We ran HSE06 on r2SCAN+rVV10 geometries on Ruddlesden-Popper Ca3Ti2O7 (stress-free) (remark: not checked against measurements) and found that its energy relative to 2 perovskite CaTiO3 + 1 rock-salt CaO is 52.3 meV per formula unit.